Task: estimate the r2SCAN+SOC result for Sr substituting for Mo in beta-MoGe2 (I4/mmm) (1 in 9).
Answer: substitution energy 3.20 eV

Task: estimate the DFT (r2SCAN) result for ScHfIrCu (F-43m).
Answer: formation enthalpy -0.69 eV per atom

Q: What does hybrid DFT (HSE06) give for In_Zn in rhombohedral ZnNi₂RhSc₄ (R3̄m) (substituted fraction x = 1/4)?
A: The electronic DOS in a window of about ±0.4 eV centered on the Fermi energy is 0.471 states/eV per atom.

Q: What does DFT (r2SCAN) give for triclinic AlGaIn₂N₂P₂ (P1)?
A: The formation enthalpy is -0.34 eV per atom.

Task: estimate the HISS result for a 2D sheet of hexagonal nickel chloride (P6₃mc) (2 ML).
Answer: net spin moment 0.67 μ_B/atom

Q: What does hybrid DFT (HSE06) give for the (110) surface of YTaN2O (Pmc21) (9.0 Å film)?
A: The average nearest-neighbor distance ⟨dNN⟩ is 2.024 Å, the film thickness (nucleus to nucleus) is 8.180 Å and the shortest interatomic distance is 1.878 Å.

Q: What does MACE-MPA-0 (machine-learned potential) give for the (010) surface of Zr2CoS4 (Cm) (5.4 Å film)?
A: The surface energy per unit area is 0.93 J/m2.

Q: What does MACE-MPA-0 (machine-learned potential) give for tetragonal FeCaC (P4/nmm) (remark: without LO-TO splitting)?
A: The highest optical phonon frequency at Γ is 510 cm⁻¹.

Q: What does DFT (r2SCAN) give for tetragonal Na₂KCsSeTe (P4mm)?
A: The compression modulus is 18 GPa.

Q: What does DFT-PBEsol give for Ru3Co3Cu2 (Pmm2)?
A: The lattice parameter along the a axis is 4.147 Å, the lattice parameter b is 5.110 Å, the c is 4.473 Å, the D_calc is 10.63 g/cm³, the average nearest-neighbor distance ⟨dNN⟩ is 2.500 Å and the Cu–neighbour distance averaged over the 12 closest atoms is 2.559 Å.

Task: estimate the DFT (r2SCAN) result for the tetragonal TiHf₄N₅ (001) surface (I4/m) (8.9 Å slab).
Answer: electron work function 1.99 eV

Q: What does DFT-PBEsol give for orthorhombic CuLaO₃ (Pbcm) (remark: doubtful)?
A: The hole conductivity effective mass (directional harmonic mean) is 2.062 m₀.

Q: What does SevenNet-0 (machine-learned potential) give for cubic Cu₆LuO₈ (Fm3̄m)?
A: The compression modulus is 130 GPa.

Q: What does DFT-PBEsol give for the orthorhombic AlGa₂Mn₃ (010) surface (Cmmm) (11.4 Å slab)?
A: The surface energy per unit area is 1.79 J/m2.

Task: estimate the hybrid DFT (HSE06) result for a (001) film of Pt3AgCu8 (about 13 Å thick ({111} on the underlying cubic axes), with Ir for the outermost Cu).
Answer: calculated bandgap 0.00 eV

Q: What does hybrid DFT (HSE06) give for the cubic AgLuCs₂F₆ (110) surface (Fm3̄m) (9.7 Å slab)?
A: The ionization energy is 7.13 eV.